First-principles data

GGA-PBE run on FeNiGe (P63/mmc), +2.4% biaxial strain in the (11-20) plane finished: magnetization M = 0.81 μ_B/atom
GGA-PBEsol run on Co3Pd (P-6m2) finished: magnetization M = 1.33 μ_B/atom